tetragonal W2CoRh (I4/mmm) was studied in r2SCAN, where its average Bader volume per W atom equals 14.2 Å3, its average Bader volume per Co atom equals 11.5 Å3 and its average Bader volume per Rh atom equals 15.6 Å3.